First-principles data

We ran HSE06 on O_i near the o-HfO₂(100)/a-SiO₂ interface (0.1 Å into the orthorhombic HfO2 from interface 1, bonded to 4 Hf at charge +1, bonded to 3 Hf at charge -2) (remark: one site in one model; a metastable level; its depth differs with its charge; this method missed its lab check) and found that its vertical level above valence band of orthorhombic HfO2 (charge -1 to -2) is 3.79 eV, its relaxation energy after the vertical transition (charge -1 to -2) is 1.90 eV, its vertical level above valence band of orthorhombic HfO2 (charge -2 to -1) is 0.47 eV, its relaxation energy after the vertical transition (charge -2 to -1) is 1.41 eV and its mass-weighted displacement ΔQ between the charge states (-1/-2) is 3.5 amu^½ Å.